LDA predicts that Fe₂NiB₂ (space group #127) (remark: doubtful) has an elastic modulus C44 of 217.3 GPa, a spin-orbit-induced magnetic anisotropy energy (positive for an easy axis) of 0.050 meV per atom, a uniaxial magnetocrystalline anisotropy constant K_u (positive for easy axis) of 1.017 MJ/m³, an orbital magnetic moment μ_L of the most magnetic species of 0.008 μB, a Poisson's ratio (Voigt–Reuss–Hill average) of 0.311 and a polycrystalline longitudinal sound velocity of 7.937 km/s. r2SCAN+rVV10 predicts that W₂V₂Se₃Te₅ (space group #156) (remark: doubtful: it includes the strain energy of another functional's geometry) has an E_form of -0.40 eV/atom. r²SCAN predicts that Hg₈SeTe₇ (space group #160) has an E_form of -0.19 eV/atom. PBEsol+SOC predicts that C₁₂H₃₆Cl₁₂O₆S₆Tc₃ (space group #2) has a net magnetic moment μ of 0.12 μB per atom. rVV10 gives C₁₀H₂₄N₂NiO₆ (space group #5) (2 GPa) a lowest optical phonon frequency at Γ (imaginary shown as negative) of -29.83 cm⁻¹. HISS predicts that Ba₂PtCu (space group #160) ((0001) plane strained biaxially by -1.5%) has a calculated band gap of 0.00 eV. r2SCAN+D3(BJ) predicts that TiZr₃S₄Se₄ (space group #156) has a calculated band gap of 0.49 eV. HSE gives LaSH (space group #187) (12 GPa) a relative change in volume ΔV/V_0 of -10.76 %. rVV10 predicts that TiTa₂WS₈ (space group #10) has a calculated band gap of 0.00 eV. r²SCAN predicts that HfVMo₂N₄ (space group #156) has a lattice constant a of 2.886 Å, a cell parameter along the c axis of 11.21 Å, a theoretical density of 9.804 g/cc, an average nearest-neighbor distance ⟨d_NN⟩ of 2.151 Å, a minimum first-shell distance around N of 2.080 Å and a distance from nitrogen to the furthest atom in its first coordination sphere of 2.255 Å. r²SCAN predicts that cubic Hf₃N₄ (space group #220) ([111] axis strained uniaxially by -1.2%) has an electron effective mass of 0.39 m_0. SevenNet-0 (machine-learned potential) predicts that MgTiAu₄ (space group #65) has a bulk elastic modulus of 119 GPa.